{"formula": "trigonal MgZn3Se2Te2", "sg": "No. 156", "xc": "r2SCAN", "formation energy [eV atom⁻¹]": -0.8}
{"formula": "ZrNi2Si2", "sg": "I4/mmm", "xc": "r2SCAN", "formation energy [eV atom⁻¹]": -0.9}
{"formula": "orthorhombic Y4PtAl3", "sg": "No. 25", "xc": "r2SCAN", "formation energy [eV atom⁻¹]": -0.7}
{"formula": "rhombohedral Hf3Zr3PtLi", "sg": "No. 146", "xc": "PBEsol", "formation energy [eV atom⁻¹]": -0.1}